Computed values

Formula & Symmetry & Case & Functional & Remark & Result \\
\hline
monoclinic ordered Sn0.25Ge0.125Si0.625 & Cm & - & DFT (PBE) & - & volume per atom 24.3 Å^3/atom \\
tetragonal Ag1 Cl6 Cs2 Tl1 & P4/mmm & - & WC & doubtful: it includes the strain energy of another functional's geometry & ΔHf -1.26 eV/atom \\
trigonal Ga1 Ge1 Sb3 Te7 & P3m1 & - & rev-vdW-DF2 & - & D(E) averaged from about 0.4 eV below to about 0.4 eV above EF 0.284 states/eV per atom \\
trigonal ordered GaTe0.125Se0.875 & P3m1 & (0001) in-plane biaxial strain of -0.8% & PET-OMat-S+D3(BJ) (machine-learned potential) & - & volume per atom 24.9 Å^3/atom \\
tetragonal ordered Na0.8Li0.2H & I4/mmm & - & DFT (PBE) & - & conduction-band effective mass 0.57 m₀ \\
tetragonal La1 O4 Sc1 Sr1 & I4mm & - & hybrid DFT (HSE06) & - & calculated Eg^dir 4.919 eV \\
CdZnSn4O10 & Amm2 & - & revTPSS & doubtful: it includes the strain energy of another functional's geometry & ΔHf -1.50 eV/atom \\
tetragonal Mg1 O2 Sn1 & P4mm & - & PBE+D3(BJ) & - & a-axis lattice constant 3.868 Å; unit cell dimension c 4.596 Å; density ρ 4.226 g/cc; average nearest-neighbour interatomic distance 2.058 Å; smallest first-neighbour distance of tin 2.218 Å; longest Sn bond length in the first coordination shell 2.218 Å \\